Calculated properties

r2SCAN predicts that InPt2Ce2 in P4/mbm (remark: doubtful: the average over energy may be far from the value at the Fermi level itself, and can even change the other way) has a DOS within ~0.4 eV of EF of 2.724 states/eV per atom.